Simulation summary

According to r2SCAN+rVV10, Ga2B2N3Sb in P3m1 has a ΔHf of 0.0 eV atom⁻¹.
At the SevenNet-l3i5 (machine-learned potential) level, AgAu4PdSn2 in Pm (Pm site ordering, fraction of unlike pairs = 56%) shows a ΔHf of -0.1 eV atom⁻¹.
At the GGA-PBEsol level, Y3TiCo8 in R3m shows a ΔHf of -0.2 eV atom⁻¹.
At the revTPSS level, Ca2UP2O10 in C2/m (remark: doubtful: it includes the strain energy of another functional's geometry) shows a ΔHf of -2.8 eV atom⁻¹.
At the r²SCAN level, NdSb2O4Cl in P4/mmm shows a ΔHf of -2.2 eV atom⁻¹.
According to PET-OMat-S (machine-learned potential), ordered PbS0.25Se0.5Te0.25 in I-42m has a ΔHf of -0.4 eV atom⁻¹.
At the RPA@r2SCAN level, ordered Ga1.5Al0.5NAs in Pm shows a ΔHf of -0.4 eV atom⁻¹.
At the OFR2 level, Au2InSn in R-3m (remark: doubtful: it relaxed to a cell whose proportions differ from the given one's by over 8%) shows a ΔHf of -0.2 eV atom⁻¹.
According to r²SCAN, Ba4ZnO5 in I4 has a ΔHf of -2.4 eV atom⁻¹.
At the r2SCAN+rVV10 level, C18H16Cl2N4O2Se2 in P-1 shows a ΔHf of -0.2 eV atom⁻¹.
At the r²SCAN level, CuCdGaS3 in Cm (P1 site ordering, fraction of unlike pairs = 57%) shows a ΔHf of -0.7 eV atom⁻¹.
At the SevenNet-0+D3(BJ) (machine-learned potential) level, XeCl2 in I4/mmm (remark: doubtful: it relaxed to a cell whose proportions differ from the given one's by over 8%) shows a ΔHf of 0.0 eV atom⁻¹.
According to PET-OMat-S (machine-learned potential), MnNi7 in R-3m has a ΔHf of -0.1 eV atom⁻¹.
At the MS1 level, Zr4NbC4 in I4/m shows a ΔHf of -0.8 eV atom⁻¹.
According to GGA-PBEsol, Cr5Ir in P4/mmm has a ΔHf of 0.0 eV atom⁻¹.
According to BLYP, MgAg2GeSe4 in P1 (remark: doubtful: it includes the strain energy of another functional's geometry) has a ΔHf of -0.5 eV atom⁻¹.
At the r²SCAN level, MnIr3Ga4 in Im-3m (remark: not the ground state) shows a ΔHf of -0.3 eV atom⁻¹.
At the GGA-PBEsol level, Na2TiFCl4 in P4/mmm shows a ΔHf of -2.0 eV atom⁻¹.
At the r²SCAN level, RuCo2AgCu4 in R-3m shows a ΔHf of 0.3 eV atom⁻¹.
At the WC level, kesterite-type Cu2ZnSiS4 shows a ΔHf of -0.7 eV atom⁻¹.
At the GGA-PBEsol level, YZr2Al4 in I4/mmm shows a ΔHf of -0.4 eV atom⁻¹.
At the GGA-PBEsol level, ordered In0.4Ga0.6P in Imm2 shows a ΔHf of -0.3 eV atom⁻¹.
According to MS-PBEl, Au2GeS3 in Imm2 (remark: doubtful: it relaxed to a cell whose proportions differ from the given one's by over 8%) has a ΔHf of 0.1 eV atom⁻¹.
At the PET-OMat-S (machine-learned potential) level, HgZn2Te3 in Cm (Cm-ordered) shows a ΔHf of -0.4 eV atom⁻¹.
According to OFR2, CaMoF6 in Fm-3m has a ΔHf of -3.0 eV atom⁻¹.
At the r2SCAN+D3(BJ) level, ordered HfTaSe3.5Te0.5 in Pm shows a ΔHf of -1.1 eV atom⁻¹.
At the HSE level, Au2Ag2Sn3 in Amm2 (remark: doubtful: it includes the strain energy of another functional's geometry) shows a ΔHf of 0.1 eV atom⁻¹.
At the GGA-PBEsol level, Ni2Rh2Al5Si3 in Fmm2 shows a ΔHf of -0.6 eV atom⁻¹.
At the PET-MAD-S 1.6 (machine-learned potential) level, ordered GaP0.5As0.5 in P4/mmm shows a ΔHf of 0.0 eV atom⁻¹.
At the HSE level, LaRuPb in P4/nmm shows a ΔHf of -0.4 eV atom⁻¹.
According to GGA-PBEsol, Zn2SnTe4 in I-42m has a ΔHf of -0.3 eV atom⁻¹.
At the RPA@r2SCAN level, MgZrPd2 in P4/mmm shows a ΔHf of -0.7 eV atom⁻¹.